First-principles data

oxygen vacancy near the a-Al2O3/β-Ga2O3(-201) interface, 6.0 Å into the β-Ga2O3 from interface 1, total charge 0, reaction: the O vacancy + H2 → 2 H on its cations; r2SCAN+rVV10 + transition-state theory with a kT/h prefactor (remark: one path at one site in one model; not checked against measurements); log10 k_−1 (k_−1 in s⁻¹, reverse step, ZPE-corrected) at 125 °C -11.4; log10 k_−1 (k_−1 in s⁻¹, reverse step, ZPE-corrected) at 400 °C -1.2
regular Si-O bond near the interface of SiO2 on Si(001), 0.7 Å into the amorphous SiO2 from interface 1, total charge 0, reaction: among the atoms of Si-O + H2O, a step that breaks O-H and forms Si-O and O-H; r2SCAN+rVV10 + transition-state theory with a kT/h prefactor (remark: one path at one site in one model; a more direct path may be much lower; not checked against measurements); log10 k_−1 (k_−1 in s⁻¹, reverse step, ZPE-corrected) at 125 °C 9.9; log10 k_−1 (k_−1 in s⁻¹, reverse step, ZPE-corrected) at 400 °C 11.4